Computed values

orthorhombic AlCu4Ge3Y2 in #21, antimony on the germanium site (5-fold site), 1 in 9 by v2-sregTM => density of states within about 0.4 eV of the Fermi level 0.313 states/eV per atom
tetragonal aluminum arsenide (AlAs) in #136, tin on the arsenic site, 1 in 16 by PBEsol => computed widest gap near the Fermi level 0.796 eV, computed gap between filled and empty levels 0.000 eV [experiment: undoped AlAs (zincblende, F-43m): band gap 2.15 eV (300 K, indirect)]
tetragonal Al3GaN6Sc2 in #99, calcium on the scandium site (site 1 of 2), 1 in 8 by PET-OMat-S (machine-learned potential) => substitution energy 3.7 eV
tetragonal iron (Fe) in #139 by optB86b-vdW => density of states within about 0.4 eV of the Fermi level 1.668 states/eV per atom, largest spin moment on one atom 0.000 μB [experiment: Fe (γ (fcc)): ordered moment 0.7 μB (for Fe, precipitates in fcc copper, 1.5-4.6 K, neutron diffraction)]